DFT results

ordered crystalline IGZO, As_{i} migration, 3+ charge state
functional: r2SCAN meta-GGA
Em along [0 1 0]: 1.50 eV
two-dimensional migration barrier ΔEm in the (0 0 1) plane (upper limit): 1.75 eV
migration barrier ΔEm in all three dimensions (upper limit): 3.40 eV

monoclinic zirconia, Li_{i} migration, 1+ charge state
functional: r2SCAN meta-GGA
ΔEm for migration in the (1 0 0) plane: 1.11 eV
migration barrier ΔEm in all three dimensions (upper limit): 2.39 eV

Li2TaNbO6 (R3), Li migration by the vacancy mechanism, charge: 1, path: the easiest
functional: HSE06 on a learned potential's paths
diffusion barrier: 1.21 eV

zinc blende boron nitride, In_{i} migration, 1+ charge state
functional: HSE06 hybrid DFT
remark: this method missed its lab check
3D migration barrier: 6.43 eV

ZnSe, F migration by the interstitial mechanism, zinc-blende, charge -1
functional: r2SCAN meta-GGA
remark: this method missed its lab check
3D migration barrier: 1.29 eV

hexagonal MoWSe4 (P-6m2), Se_{i} migration, path: the easiest
functional: r2SCAN+rVV10 on a learned potential's paths
diffusion barrier: 0.31 eV

zinc blende cadmium telluride, B_{i} migration, 1+ charge state
functional: r2SCAN meta-GGA
3D migration barrier: 0.73 eV

rhombohedral yttrium oxyfluoride, yttrium vacancy migration, 3- charge state
functional: HSE06 hybrid DFT
remark: not checked against measurements
migration barrier for a nearest-neighbor hop of 3.58 Å: 3.23 eV

monoclinic hafnium oxide, Va_{Hf}-mediated Y_{Hf} diffusion, 5- charge state
functional: r2SCAN meta-GGA
remark: The guest and the vacancy have formal charges of one sign, so they may repel, and be kept together only by the definition
Em along [0 0 1]: 2.60 eV
max. ETS over solute jumps: 2.27 eV
two-dimensional migration barrier ΔEm in the (1 0 0) plane (upper limit): 3.12 eV
migration barrier ΔEm in all three dimensions (upper limit): 3.96 eV

orthorhombic disilicon dinitride oxide, Zn_{i} migration, neutral charge state
functional: HSE06 hybrid DFT
Em along [0 0 1]: 0.48 eV

wurtzite gallium nitride, Hf_{i} migration, 2+ charge state
functional: r2SCAN meta-GGA
remark: In r2SCAN a form with the displaced host atom further from the guest, or the host further rearranged, lies up to 0.1 eV below the lowest compact form; this method missed its lab check
ΔEm for migration in the (0 0 1) plane: 1.91 eV

Ruddlesden-Popper Sr2TiO4 (I4/mmm), O migration by the vacancy mechanism, charge: -2, path: the easiest
functional: r2SCAN on a learned potential's paths
diffusion barrier: 0.62 eV